Calculated properties

r2SCAN+rVV10 run on SiOCH model surface of methylated a-SiO2 (2.8 Si-CH3/nm², 1.4 OH/nm²), inhibitor layer of methoxytrimethylsilane (bound by SiMe3(OMe) + H* → SiC3H9* + CH4O), slab cell with a surface area of 1.45 nm² (remark: this method missed its lab check on layers' densities and losses; another form might fill its gaps; one patch of a glass that a learned potential made; the slab may have a lower form; this layer may not form) finished: coverage at saturation, defined by site exhaustion or by further molecules gaining over 0.5 eV less than the first = 0.7 molecules per nm²